Relaxed structures from a DFT study of these cases:
- Ge on Si's site with added H near the interface of nitrided SiO2 on the polar faces of 4H-SiC
- Ge on Si's site near the interface of nitrided SiO2 on the polar faces of 4H-SiC

They can include metastable forms and reference structures, such as a clean host or a free molecule. Learned potentials proposed many of the starting structures, and made any amorphous part.

A periodic cell (C83GeH4N13O62Si121, charge +3), relaxed in r2SCAN:
284
Lattice="11.0972 0 0 -0.4268 11.089 0 -0.4669 -0.38 26.8402" pbc="T T T"
C 7.981 0.711 0.528
C 3.267 7.27 0.648
C 0.219 7.935 0.648
C 2.017 2.064 0.708
C 6.323 6.516 0.733
C 10.121 2.947 0.781
N 4.999 1.384 0.913
C 1.206 5.054 0.85
N 8.378 8.793 0.881
N 5.401 9.579 0.856
N 2.449 10.264 0.936
N 10.539 10.978 0.891
N 7.085 3.615 0.959
N 4.182 4.283 0.966
N 9.238 5.833 0.999
Si 7.103 10.026 1.225
Si 1.57 0.341 1.34
Si 9.717 1.149 1.282
Si 6.676 1.907 1.325
Si 3.746 2.588 1.341
Si 5.026 7.881 1.265
Si 1.994 8.587 1.319
Si 10.043 9.309 1.275
Si 4.138 10.776 1.343
Si 0.754 3.329 1.408
Si 8.767 4.137 1.407
Si 5.828 4.774 1.419
Si 2.933 5.499 1.412
Si -0.166 6.24 1.445
Si 8.048 7.088 1.39
C 1.576 0.382 3.239
C 9.681 1.137 3.197
C 6.706 1.861 3.225
C 3.709 2.594 3.248
C 4.984 7.775 3.177
C 1.995 8.495 3.207
C 10.127 9.237 3.195
C 7.125 10.032 3.167
C 4.141 10.74 3.239
C 0.739 3.337 3.281
C 8.823 4.093 3.281
C 5.848 4.833 3.289
C 2.876 5.565 3.282
C -0.126 6.29 3.299
C 7.968 7.06 3.268
Si 6.695 8.309 3.848
Si 8.828 10.499 3.825
Si 6.274 0.151 3.861
Si 3.282 0.877 3.878
Si 0.293 1.612 3.868
Si 8.398 2.362 3.869
Si 5.421 3.094 3.881
Si 2.446 3.831 3.897
Si 10.537 4.564 3.902
Si 7.547 5.331 3.906
Si 4.574 6.065 3.892
Si 1.583 6.784 3.89
Si 9.684 7.538 3.888
Si 3.709 9.021 3.854
Si 0.716 9.753 3.859
C 8.832 10.48 5.735
C 6.279 0.142 5.766
C 3.289 0.875 5.779
C 0.297 1.608 5.766
C 8.405 2.357 5.765
C 5.433 3.098 5.772
C 2.445 3.836 5.784
C 10.539 4.574 5.784
C 7.551 5.327 5.791
C 4.575 6.066 5.784
C 1.582 6.788 5.782
C 9.68 7.534 5.775
C 6.688 8.286 5.761
C 3.709 9.006 5.76
C 0.725 9.734 5.761
Si 1.581 0.372 6.38
Si 9.681 1.116 6.367
Si 6.706 1.863 6.404
Si 3.735 2.606 6.387
Si 0.73 3.344 6.381
Si 8.829 4.086 6.394
Si 5.85 4.825 6.412
Si 2.874 5.561 6.407
Si -0.132 6.301 6.399
Si 7.973 7.047 6.408
Si 4.993 7.782 6.413
Si 2.007 8.502 6.401
Si 10.11 9.249 6.386
Si 7.127 9.998 6.396
Si 4.15 10.73 6.392
C 9.67 1.118 8.247
C 1.581 0.37 8.289
C 6.699 1.869 8.3
C 3.744 2.615 8.265
C 0.721 3.355 8.261
C 8.82 4.095 8.271
C 5.844 4.827 8.305
C 2.872 5.563 8.293
C -0.14 6.315 8.28
C 7.974 7.049 8.304
C 4.988 7.782 8.309
C 2.003 8.499 8.299
C 10.108 9.25 8.279
C 7.126 9.999 8.297
C 4.154 10.732 8.29
Si 2.041 2.135 8.818
Si 10.927 -0.116 8.865
Si 7.975 0.634 8.935
Si 4.996 1.37 8.937
Si 10.088 2.845 8.858
Si 7.128 3.597 8.936
Si 1.159 5.103 8.893
Si 9.263 5.808 8.933
Si 6.271 6.548 8.949
Si 0.289 8.023 8.945
Si 8.406 8.768 8.942
Si 2.468 10.202 8.89
Si 4.148 4.333 8.951
Si 3.289 7.274 8.963
Si 5.426 9.494 8.953
C 2.069 2.183 10.686
C 10.082 2.844 10.712
C 10.886 -0.119 10.78
C 7.977 0.643 10.835
C 4.982 1.371 10.84
C 7.132 3.604 10.831
C 1.154 5.118 10.761
C 9.265 5.809 10.834
C 6.269 6.552 10.844
C 8.411 8.78 10.84
C 2.493 10.167 10.816
C 4.147 4.334 10.864
C 3.275 7.27 10.873
C 0.277 8.028 10.857
C 5.418 9.491 10.859
Ge 1.587 0.401 11.035
Si 0.706 3.364 11.183
Si 9.684 1.17 11.455
Si 6.691 1.885 11.461
Si 3.719 2.618 11.497
Si 8.854 4.077 11.45
Si 5.86 4.833 11.495
Si 2.838 5.543 11.511
Si -0.133 6.289 11.504
Si 7.98 7.053 11.456
Si 4.981 7.758 11.517
Si 1.974 8.479 11.517
Si 10.108 9.265 11.502
Si 7.12 10.007 11.479
Si 4.159 10.738 11.498
H 1.513 0.355 12.836
C 0.74 3.291 12.911
C 9.732 1.176 13.349
C 6.682 1.891 13.325
C 7.995 7.064 13.316
C 3.677 2.605 13.411
C 8.9 4.056 13.362
C 5.9 4.837 13.399
C 2.821 5.506 13.439
C -0.131 6.259 13.446
C 4.964 7.729 13.433
C 1.957 8.5 13.402
C 10.125 9.321 13.415
C 7.113 10.016 13.361
C 4.122 10.723 13.395
Si 8.403 2.367 13.949
Si 2.201 3.749 13.93
Si -0.381 4.403 13.919
Si 7.654 5.336 13.947
Si 6.263 0.171 13.991
C 1.565 0.431 13.951
Si 0.311 1.887 14.042
Si 5.428 3.139 14.031
Si 9.668 7.584 13.996
Si 6.695 8.27 14.003
Si 3.674 8.983 13.976
Si 8.808 10.559 13.976
Si 4.547 5.968 14.084
Si 1.558 6.728 14.121
Si 3.371 0.907 14.155
Si 0.699 9.696 14.227
C 0.703 3.373 15.243
H 6.706 8.265 15.481
O 8.425 2.196 15.582
O 7.934 5.444 15.554
O 3.468 8.923 15.592
O 8.596 10.745 15.606
N 6.35 0.424 15.723
O 3.719 0.995 15.745
O 4.547 5.682 15.711
N 9.498 7.757 15.701
N 5.424 3.128 15.778
N 1.626 6.749 15.889
N 0.735 9.352 15.928
Si 7.973 0.761 16.238
H 0.679 3.382 16.331
Si 5.147 1.5 16.374
Si 2.148 8.371 16.372
Si 8.974 6.296 16.465
O 10.343 5.412 16.705
Si 5.018 4.512 16.771
Si 10.455 8.723 16.786
Si 0.6 6.199 17.217
O 6.12 5.189 17.746
O 7.956 0.88 17.808
O 3.907 3.925 17.831
O 8.226 6.761 17.782
O 0.015 7.619 17.78
O 2.638 8.301 17.878
O 9.727 9.646 17.884
O 5.018 1.572 17.982
O 1.16 5.596 18.628
Si 6.874 6.361 18.568
O 5.963 7.692 18.703
O 0.301 0.614 18.821
Si 4.017 2.602 18.787
O 2.562 1.928 18.939
Si 7.634 0.399 19.318
O 2.072 10.36 19.33
O 6.044 10.35 19.343
Si 10.012 10.46 19.255
Si 2.493 8.803 19.401
Si 1.751 0.693 19.552
O 9.02 -0.213 19.836
Si 5.554 8.847 19.768
O 7.436 5.825 19.974
Si 0.692 6.335 20.046
O 3.967 8.777 20.046
O 10.153 6.203 20.138
O 1.451 7.788 20.129
O 7.403 1.75 20.166
O 4.603 2.868 20.254
O -0.37 9.782 20.579
Si 8.811 5.526 20.778
O 8.926 3.902 20.895
O 1.465 0.821 21.156
O 6.267 8.447 21.155
Si 7.918 2.72 21.37
O 1.206 5.592 21.4
Si 5.124 2.635 21.762
Si 0.227 10.659 21.831
O 6.548 3.388 21.944
O 5.407 1.079 22.147
O 8.593 6.159 22.244
O 7.599 10.44 22.184
O 8.659 1.848 22.523
Si 6.612 9.216 22.515
O 10.549 0.063 22.77
O 3.989 3.136 22.786
O 1.264 9.885 22.813
Si 8.994 0.339 23.002
Si 1.31 5.765 22.992
O 5.297 9.807 23.241
O 2.371 6.912 23.425
Si 5.268 0.236 23.519
Si 7.736 6.636 23.501
O 7.33 8.183 23.491
O 1.829 4.379 23.612
O 6.408 5.718 23.674
O -0.077 6.151 23.727
O 3.716 0.216 23.9
Si 3.192 3.665 24.066
Si 2.028 10.353 24.164
O 8.656 0.03 24.582
O 4.588 7.321 24.744
O 6.141 0.867 24.761
O 4.205 4.687 24.822
Si 5.303 5.863 24.822
O 8.645 6.559 24.829
Si 2.993 7.534 24.762
O 2.546 9.048 24.959
O 1.495 0.124 25.138
O 2.663 2.531 25.098
Si 10.132 6.054 25.061
O -0.054 2.169 25.198
O 8.255 2.392 25.345
Si 7.601 0.879 25.477
O 9.991 4.484 25.463
Si 1.42 1.653 25.662
Si 9.73 2.92 25.792
O 2.515 6.691 26.115
O -0.265 7.17 26.106
O 6.147 5.881 26.211
H 0.787 4.671 26.6

A periodic cell (C83GeH4N13O62Si121, charge -1), relaxed in r2SCAN:
284
Lattice="11.0972 0 0 -0.4268 11.089 0 -0.4669 -0.38 26.8402" pbc="T T T"
C 7.985 0.704 0.541
C 2.026 2.062 0.711
C 3.286 7.292 0.695
C 0.208 7.952 0.686
C 10.128 2.943 0.793
C 6.339 6.52 0.755
N 5.004 1.38 0.918
C 1.214 5.061 0.859
N 8.374 8.789 0.883
N 5.405 9.568 0.862
N 2.449 10.252 0.937
N 10.543 10.974 0.893
N 7.093 3.612 0.964
N 4.192 4.288 0.968
N 9.25 5.828 1
Si 9.729 1.138 1.308
Si 6.679 1.906 1.35
Si 5.027 7.856 1.284
Si 1.994 8.554 1.334
Si 10.046 9.292 1.297
Si 7.103 10.009 1.256
Si 1.576 0.327 1.361
Si 3.757 2.591 1.363
Si 0.763 3.335 1.424
Si 8.775 4.14 1.429
Si 5.841 4.78 1.436
Si 2.944 5.518 1.427
Si 8.048 7.08 1.405
Si 4.138 10.761 1.362
Si -0.159 6.253 1.466
C 1.578 0.381 3.246
C 9.683 1.137 3.208
C 6.709 1.86 3.236
C 4.994 7.776 3.196
C 1.993 8.5 3.227
C 10.126 9.242 3.206
C 7.129 10.031 3.18
C 4.142 10.736 3.245
C 3.712 2.594 3.255
C 0.745 3.337 3.287
C 8.83 4.092 3.292
C 5.855 4.832 3.298
C 2.882 5.567 3.29
C -0.119 6.29 3.312
C 7.98 7.06 3.275
Si 8.837 10.489 3.846
Si 6.278 0.143 3.877
Si 3.287 0.872 3.892
Si 0.3 1.607 3.885
Si 8.406 2.357 3.887
Si 5.427 3.093 3.898
Si 2.453 3.832 3.914
Si 10.546 4.564 3.92
Si 7.556 5.332 3.923
Si 4.583 6.066 3.908
Si 1.591 6.789 3.909
Si 9.69 7.541 3.906
Si 6.699 8.3 3.863
Si 3.711 9.009 3.866
Si 0.722 9.741 3.876
C 8.837 10.483 5.747
C 6.281 0.141 5.772
C 3.292 0.876 5.782
C 0.301 1.609 5.771
C 8.41 2.356 5.774
C 5.434 3.097 5.782
C 2.448 3.837 5.792
C 10.547 4.57 5.792
C 7.557 5.329 5.8
C 4.58 6.066 5.792
C 1.588 6.792 5.793
C 9.688 7.539 5.787
C 6.695 8.286 5.768
C 3.712 9.006 5.768
C 0.728 9.739 5.768
Si 1.582 0.373 6.404
Si 9.687 1.116 6.388
Si 6.707 1.863 6.415
Si 3.73 2.604 6.41
Si 0.734 3.338 6.407
Si 8.833 4.087 6.407
Si 5.852 4.828 6.424
Si 2.875 5.566 6.421
Si -0.129 6.303 6.409
Si 7.98 7.054 6.423
Si 4.994 7.787 6.423
Si 2.008 8.514 6.423
Si 10.118 9.259 6.412
Si 7.132 10.002 6.409
Si 4.147 10.733 6.408
C 1.587 0.369 8.281
C 9.684 1.113 8.256
C 6.706 1.867 8.301
C 3.738 2.609 8.28
C 0.733 3.342 8.278
C 8.826 4.093 8.276
C 5.849 4.827 8.309
C 2.878 5.566 8.296
C -0.134 6.306 8.276
C 7.983 7.051 8.311
C 4.992 7.782 8.311
C 2.007 8.511 8.31
C 10.121 9.261 8.295
C 7.133 9.997 8.3
C 4.151 10.731 8.292
Si -0.129 -0.1 8.925
Si 7.986 0.634 8.935
Si 4.996 1.369 8.938
Si 2.037 2.092 8.886
Si 10.094 2.841 8.867
Si 7.131 3.597 8.938
Si 1.162 5.097 8.895
Si 9.268 5.809 8.935
Si 2.446 10.234 8.944
Si 4.145 4.332 8.953
Si 6.274 6.553 8.951
Si 3.284 7.286 8.975
Si 0.292 8.018 8.95
Si 8.421 8.777 8.96
Si 5.426 9.5 8.951
C 2.061 2.134 10.725
C 10.084 2.845 10.716
C -0.185 -0.079 10.795
C 7.974 0.642 10.832
C 4.99 1.372 10.835
C 7.136 3.601 10.831
C 1.162 5.11 10.756
C 9.267 5.801 10.836
C 6.279 6.552 10.845
C 0.271 7.98 10.831
C 8.438 8.785 10.847
C 2.5 10.205 10.818
C 4.155 4.339 10.861
C 3.269 7.283 10.876
C 5.433 9.486 10.851
Si 0.735 3.343 11.161
Si 9.692 1.152 11.437
Si 6.692 1.877 11.445
Si 8.863 4.069 11.44
Si 7.997 7.063 11.444
Ge 1.582 0.364 11.547
Si 3.703 2.611 11.464
Si 5.867 4.831 11.481
Si 2.845 5.554 11.493
Si -0.123 6.278 11.487
Si 4.977 7.756 11.497
Si 1.931 8.541 11.533
Si 10.199 9.3 11.528
Si 7.138 9.995 11.46
Si 4.157 10.723 11.466
H 0.715 9.73 12.19
C 0.73 3.32 12.888
C 9.719 1.169 13.345
C 6.679 1.884 13.317
C 7.992 7.049 13.314
C 3.687 2.606 13.383
C 8.898 4.051 13.36
C 5.903 4.829 13.399
C 2.828 5.489 13.437
C 4.975 7.72 13.425
C 2 8.431 13.428
C 10.052 9.294 13.444
C 7.1 10.012 13.352
C 4.126 10.708 13.368
C -0.129 6.254 13.452
C 1.585 0.446 13.624
Si 0.349 1.847 13.94
Si 8.404 2.359 13.929
Si 2.21 3.732 13.898
Si -0.376 4.389 13.904
Si 7.659 5.326 13.933
Si 6.247 0.158 13.953
Si 3.33 0.89 14.046
Si 5.418 3.127 13.992
Si 9.661 7.575 13.981
Si 6.7 8.262 13.977
Si 3.689 8.969 13.958
Si 0.708 9.72 14.016
Si 8.792 10.548 13.965
Si 4.552 5.963 14.057
Si 1.576 6.714 14.104
C 0.721 3.327 15.211
H 6.715 8.258 15.46
O 8.385 2.204 15.575
O 7.951 5.436 15.555
O 3.505 8.945 15.589
O 8.549 10.747 15.605
N 6.305 0.415 15.704
O 3.654 0.979 15.67
O 4.561 5.689 15.706
N 9.506 7.746 15.7
N 5.384 3.111 15.762
N 0.732 9.406 15.826
N 1.639 6.775 15.89
Si 7.924 0.766 16.201
Si 5.074 1.474 16.31
H 0.704 3.316 16.301
Si 2.129 8.437 16.294
Si 8.992 6.295 16.451
Si 5.01 4.499 16.734
O 10.36 5.421 16.741
Si -0.61 8.757 16.707
Si 0.615 6.245 17.195
O 6.114 5.163 17.738
O 7.917 0.888 17.785
O 3.908 3.936 17.834
O 8.233 6.739 17.782
O 0.026 7.667 17.755
O 2.581 8.423 17.834
O 9.753 9.668 17.84
O 4.931 1.533 17.934
Si 6.875 6.337 18.536
O 1.166 5.645 18.629
O 5.968 7.674 18.696
O 0.298 0.634 18.817
Si 4.003 2.599 18.758
O 2.527 1.986 18.983
Si 10.014 10.463 19.212
Si 7.628 0.392 19.281
O 6.041 10.338 19.337
Si 2.473 8.848 19.366
O 2.092 10.42 19.412
Si 1.729 0.735 19.574
Si 5.543 8.834 19.743
O 9.017 -0.22 19.798
O 7.422 5.807 19.959
Si 0.682 6.378 20.029
O 3.955 8.767 20
O 10.138 6.221 20.131
O 1.439 7.834 20.115
O 7.406 1.735 20.154
O 4.628 2.832 20.226
O -0.38 9.802 20.561
Si 8.802 5.524 20.759
O 8.927 3.895 20.878
O 6.231 8.44 21.148
O 1.399 0.871 21.173
Si 7.92 2.709 21.351
O 1.185 5.647 21.395
Si 5.127 2.623 21.743
Si 0.204 10.669 21.824
O 6.55 3.383 21.924
O 5.429 1.075 22.148
O 8.573 6.142 22.228
O 7.588 10.427 22.159
O 8.658 1.834 22.504
Si 6.601 9.205 22.504
O 10.521 0.027 22.78
O 3.983 3.122 22.756
O 1.264 9.907 22.79
Si 8.968 0.323 23.003
Si 1.287 5.783 22.995
O 5.303 9.81 23.246
O 2.341 6.924 23.441
Si 5.276 0.241 23.527
Si 7.726 6.614 23.497
O 7.332 8.168 23.461
O 1.828 4.376 23.554
O 6.393 5.708 23.664
O -0.104 6.129 23.733
O 3.715 0.23 23.865
Si 3.182 3.664 24.039
Si 2.032 10.361 24.15
O 8.617 0.006 24.569
O 4.585 7.322 24.681
O 6.138 0.87 24.768
O 4.197 4.684 24.779
Si 5.293 5.867 24.827
O 8.631 6.537 24.814
Si 2.988 7.527 24.785
O 2.57 9.063 24.924
O 1.501 0.134 25.116
O 2.647 2.533 25.066
Si 10.122 6.052 25.096
O -0.055 2.161 25.202
O 8.269 2.365 25.341
Si 7.598 0.864 25.511
O 9.977 4.468 25.452
Si 1.421 1.653 25.679
Si 9.732 2.91 25.818
O 2.529 6.706 26.115
O -0.288 7.148 26.114
O 6.127 5.873 26.202
H 0.794 4.688 26.609

A periodic cell (C83GeH4N13O62Si121, charge +1), relaxed in HSE06:
284
Lattice="11.0972 0 0 -0.4268 11.089 0 -0.4669 -0.38 26.8402" pbc="T T T"
C 7.988 0.705 0.553
C 2.027 2.064 0.73
C 3.285 7.295 0.698
C 0.203 7.95 0.687
C 10.128 2.944 0.814
C 6.335 6.523 0.759
N 5.004 1.381 0.943
C 1.213 5.063 0.88
N 8.372 8.792 0.906
N 5.403 9.572 0.887
N 10.543 10.974 0.917
N 7.092 3.613 0.987
N 4.192 4.288 0.993
N 9.245 5.829 1.025
N 2.448 10.254 0.962
Si 9.728 1.139 1.317
Si 5.024 7.859 1.293
Si 1.989 8.554 1.339
Si 10.044 9.292 1.303
Si 7.102 10.013 1.263
Si 1.575 0.328 1.369
Si 6.681 1.907 1.355
Si 3.758 2.593 1.374
Si 0.763 3.336 1.435
Si 8.772 4.141 1.439
Si 5.84 4.784 1.444
Si 2.944 5.521 1.434
Si 8.043 7.082 1.412
Si 4.137 10.763 1.374
Si -0.163 6.254 1.473
C 9.681 1.139 3.223
C 6.708 1.861 3.248
C 4.99 7.778 3.209
C 1.989 8.501 3.238
C 10.123 9.243 3.219
C 7.126 10.034 3.193
C 1.575 0.383 3.261
C 3.711 2.596 3.271
C 0.743 3.339 3.304
C 8.827 4.094 3.307
C 5.853 4.835 3.311
C 2.881 5.57 3.303
C -0.123 6.293 3.325
C 7.974 7.063 3.288
C 4.14 10.738 3.263
Si 8.834 10.491 3.844
Si 6.276 0.146 3.877
Si 3.284 0.874 3.892
Si 0.297 1.609 3.884
Si 8.403 2.36 3.887
Si 5.427 3.096 3.896
Si 2.452 3.836 3.912
Si 10.541 4.567 3.919
Si 7.553 5.335 3.923
Si 4.58 6.069 3.909
Si 1.587 6.789 3.906
Si 9.685 7.541 3.903
Si 6.695 8.304 3.863
Si 3.708 9.009 3.864
Si 0.719 9.743 3.872
C 6.278 0.145 5.78
C 3.288 0.878 5.793
C 0.296 1.612 5.782
C 8.405 2.36 5.781
C 5.435 3.101 5.785
C 2.445 3.84 5.797
C 10.54 4.577 5.799
C 7.552 5.332 5.807
C 4.576 6.069 5.8
C 1.583 6.79 5.798
C 9.682 7.538 5.79
C 6.69 8.289 5.775
C 3.708 9.008 5.774
C 0.723 9.74 5.777
C 8.831 10.484 5.753
Si 1.578 0.375 6.386
Si 9.677 1.119 6.372
Si 6.704 1.867 6.409
Si 3.734 2.611 6.389
Si 0.727 3.349 6.386
Si 8.826 4.092 6.399
Si 5.849 4.831 6.417
Si 2.873 5.568 6.412
Si -0.134 6.309 6.402
Si 7.973 7.056 6.414
Si 4.991 7.789 6.416
Si 2.005 8.509 6.402
Si 10.109 9.255 6.39
Si 7.126 10.003 6.402
Si 4.147 10.734 6.393
C 1.58 0.373 8.303
C 9.668 1.12 8.252
C 6.699 1.871 8.306
C 3.746 2.618 8.268
C 0.721 3.359 8.268
C 8.821 4.097 8.277
C 5.845 4.83 8.311
C 2.874 5.565 8.299
C -0.139 6.317 8.286
C 7.975 7.05 8.312
C 4.988 7.784 8.315
C 2.002 8.5 8.302
C 10.107 9.251 8.284
C 7.125 10.001 8.304
C 4.155 10.734 8.293
Si 2.042 2.145 8.809
Si 10.92 -0.114 8.86
Si 7.973 0.638 8.93
Si 4.994 1.375 8.931
Si 10.085 2.849 8.853
Si 7.126 3.601 8.932
Si 4.146 4.337 8.947
Si 1.157 5.109 8.888
Si 9.261 5.813 8.928
Si 6.268 6.553 8.944
Si 0.286 8.027 8.94
Si 8.403 8.772 8.938
Si 5.424 9.498 8.948
Si 2.47 10.201 8.883
Si 3.288 7.278 8.957
C 2.071 2.187 10.678
C 10.082 2.844 10.707
C 10.885 -0.118 10.777
C 7.976 0.645 10.833
C 4.981 1.373 10.836
C 7.132 3.605 10.828
C 1.155 5.121 10.758
C 9.265 5.81 10.832
C 6.269 6.554 10.842
C 8.409 8.781 10.838
C 2.491 10.168 10.813
C 4.147 4.337 10.863
C 3.274 7.272 10.87
C 0.276 8.03 10.855
C 5.416 9.492 10.856
Ge 1.588 0.403 10.983
Si 0.709 3.364 11.159
Si 9.684 1.169 11.44
Si 6.692 1.885 11.444
Si 8.856 4.075 11.434
Si 7.981 7.052 11.44
Si 3.721 2.619 11.481
Si 5.863 4.833 11.482
Si 2.84 5.544 11.497
Si -0.132 6.289 11.489
Si 4.981 7.758 11.503
Si 1.975 8.478 11.502
Si 10.107 9.265 11.488
Si 7.12 10.007 11.462
Si 4.16 10.737 11.482
H 1.512 0.342 12.821
C 0.737 3.294 12.887
C 9.731 1.177 13.337
C 6.678 1.892 13.313
C 8.899 4.057 13.349
C 7.993 7.066 13.305
C 7.108 10.018 13.348
C 3.672 2.608 13.399
C 5.899 4.838 13.391
C 2.817 5.507 13.43
C -0.134 6.26 13.435
C 4.96 7.729 13.423
C 1.952 8.501 13.392
C 10.12 9.322 13.405
C 4.117 10.723 13.382
C 1.562 0.432 13.925
Si 8.403 2.366 13.925
Si 2.2 3.749 13.901
Si -0.381 4.401 13.889
Si 7.657 5.336 13.925
Si 6.26 0.172 13.964
Si 0.313 1.885 14.011
Si 5.426 3.138 14.007
Si 9.669 7.582 13.973
Si 6.694 8.27 13.977
Si 3.672 8.981 13.956
Si 8.803 10.56 13.955
Si 3.367 0.907 14.127
Si 4.547 5.965 14.063
Si 1.556 6.726 14.101
Si 0.698 9.698 14.201
C 0.702 3.372 15.209
O 7.947 5.444 15.534
H 6.711 8.268 15.456
O 8.419 2.196 15.561
O 3.463 8.918 15.574
O 8.585 10.746 15.587
N 6.342 0.427 15.701
O 3.714 0.996 15.721
O 4.542 5.674 15.696
N 9.503 7.755 15.685
N 5.417 3.127 15.761
N 1.62 6.749 15.878
N 0.732 9.353 15.906
Si 7.962 0.763 16.205
Si 5.139 1.501 16.343
H 0.676 3.38 16.295
Si 2.137 8.372 16.339
Si 8.98 6.297 16.442
Si 5.017 4.508 16.748
O 10.343 5.413 16.704
Si -0.636 8.721 16.761
Si 0.598 6.207 17.203
O 6.116 5.192 17.724
O 7.946 0.88 17.778
O 3.921 3.924 17.83
O 8.222 6.759 17.756
O 0.011 7.621 17.766
O 2.616 8.329 17.852
O 9.754 9.65 17.87
O 5.006 1.566 17.953
Si 6.878 6.355 18.544
O 1.151 5.608 18.624
O 5.972 7.685 18.7
O 0.3 0.624 18.809
Si 4.019 2.592 18.768
O 2.558 1.929 18.917
Si 10.019 10.466 19.239
Si 7.632 0.392 19.281
O 6.045 10.342 19.312
O 2.069 10.369 19.34
Si 2.483 8.811 19.376
Si 1.747 0.702 19.542
Si 5.551 8.846 19.75
O 9.016 -0.222 19.796
O 7.443 5.812 19.944
Si 0.684 6.343 20.042
O 3.963 8.775 20.006
O 7.402 1.733 20.141
O 10.146 6.194 20.134
O 1.442 7.799 20.105
O 4.591 2.825 20.246
O -0.371 9.817 20.579
Si 8.806 5.507 20.765
O 8.918 3.881 20.862
O 1.456 0.852 21.139
O 6.246 8.467 21.146
Si 7.907 2.706 21.345
O 1.19 5.631 21.409
Si 5.117 2.625 21.759
Si 0.225 10.696 21.831
O 6.538 3.389 21.899
O 5.428 1.085 22.169
O 8.571 6.115 22.232
O 7.641 10.412 22.171
O 8.629 1.838 22.506
Si 6.632 9.21 22.509
O 10.548 0.104 22.763
O 3.987 3.129 22.777
O 1.265 9.932 22.808
Si 8.988 0.341 23.006
Si 1.291 5.771 23.011
O 5.341 9.824 23.252
Si 5.292 0.241 23.543
Si 7.731 6.601 23.5
O 2.338 6.915 23.456
O 7.345 8.153 23.451
O 1.833 4.369 23.567
O 6.397 5.706 23.685
O -0.096 6.119 23.751
O 3.737 0.212 23.895
Si 3.187 3.668 24.057
Si 2.039 10.364 24.169
O 8.641 0.025 24.573
O 4.58 7.322 24.691
O 6.154 0.868 24.784
O 4.197 4.69 24.799
Si 5.291 5.872 24.837
O 8.637 6.531 24.816
Si 2.985 7.525 24.794
O 2.551 9.054 24.936
O 1.516 0.142 25.139
O 2.655 2.542 25.09
Si 10.125 6.052 25.106
O -0.046 2.171 25.23
O 8.278 2.371 25.366
Si 7.613 0.869 25.513
O 9.984 4.476 25.49
Si 1.43 1.661 25.691
Si 9.739 2.917 25.835
O 2.538 6.716 26.139
O -0.297 7.144 26.139
O 6.111 5.885 26.223
H 0.787 4.688 26.631
